Calculated properties

formula & system & method & remark & shortest Mo–Zn bond length between adsorbate and surface [Å] & shortest I–Zn bond length between adsorbate and surface [Å] & shortest O–Zn bond length between adsorbate and surface [Å] & max. Mo-I bond length (adsorbate) [Å] & length of the Mo–O bond in the adsorbed state [Å] \\
\hline
adsorbed MoO2I2 on Mo(110) with preadsorbed Zn at 14.3 atoms/nm² & A = 1.12 nm² & rev-vdW-DF2 & an adsorbed state may be short-lived; it may split as it lands & 2.56 & 2.83 & 2.08 & 3.07 & 1.77 \\